Simulation summary

Compound & Functional & Remark & Result \\
\hline
glassy Si–B–H (44 at.% Si, 18 at.% B and 38 at.% H, ρ = 1.761 g/cm³) & r2SCAN+rVV10 & a learned potential made the glass; the alloy has partly unmixed; this method failed its lab check; its conductivities tend to be low & Allen-Feldman thermal conductivity (600 K) 0.489 W/(m K) \\
glassy In$_{0.95}$Si$_{0.05}$O$_{1.525}$ & r2SCAN+rVV10 & a learned potential made the glass; this method failed its lab check; its conductivities tend to be low & Allen-Feldman thermal conductivity (600 K) 0.847 W/(m K) \\
glassy Hf$_{0.64}$Si$_{0.3}$Ti$_{0.06}$O$_{2}$ & r2SCAN+rVV10 & a learned potential made the glass; this method failed its lab check; its conductivities tend to be low & Allen-Feldman thermal conductivity (100 K) 0.327 W/(m K); Allen-Feldman thermal conductivity (150 K) 0.451 W/(m K); Allen-Feldman thermal conductivity (200 K) 0.544 W/(m K); Allen-Feldman thermal conductivity (250 K) 0.613 W/(m K); Allen-Feldman thermal conductivity (400 K) 0.732 W/(m K); Allen-Feldman thermal conductivity (500 K) 0.771 W/(m K) \\
glassy Ge$_{0.08}$Sb$_{0.22}$S$_{0.7}$ & r2SCAN+rVV10 & a learned potential made the glass; this method failed its lab check; its conductivities tend to be low & Allen-Feldman thermal conductivity (600 K) 0.177 W/(m K) \\
glassy Si–C–N–H (23 at.% Si, 29 at.% C, 25 at.% N and 23 at.% H, ρ = 2.001 g/cm³) & r2SCAN+rVV10 & a learned potential made the glass; this method failed its lab check; its conductivities tend to be low & Allen-Feldman thermal conductivity (100 K) 0.325 W/(m K); Allen-Feldman thermal conductivity (150 K) 0.491 W/(m K); Allen-Feldman thermal conductivity (200 K) 0.615 W/(m K); Allen-Feldman thermal conductivity (250 K) 0.704 W/(m K); Allen-Feldman thermal conductivity (400 K) 0.853 W/(m K); Allen-Feldman thermal conductivity (500 K) 0.901 W/(m K) \\
glassy Ge$_{0.2}$As$_{0.44}$Se$_{0.36}$ & r2SCAN+rVV10 & a learned potential made the glass; this method failed its lab check; its conductivities tend to be low & Allen-Feldman thermal conductivity (600 K) 0.159 W/(m K) \\
glassy Si$_{0.56}$Ge$_{0.36}$Ca$_{0.08}$O$_{1.92}$ & r2SCAN+rVV10 & a learned potential made the glass; this method failed its lab check; its conductivities tend to be low & Allen-Feldman thermal conductivity (600 K) 0.830 W/(m K) \\
glassy Ge$_{0.25}$As$_{0.15}$Te$_{0.6}$ & r2SCAN+rVV10 & a learned potential made the glass; this method failed its lab check; its conductivities tend to be low & Allen-Feldman thermal conductivity (600 K) 0.132 W/(m K) \\